crystal & space group & system & theory & minimum same-k energy spacing from the lowest conduction band to the next near the conduction band minimum in HSE06 [eV] & minimum direct CB1–CB2 splitting near the CBM (HSE06, up to 5 eV) [eV] \\
\hline
Na$_3$TeF & No. 221 & carriers: electrons & HSE06 & 1.7 & 1.70 \\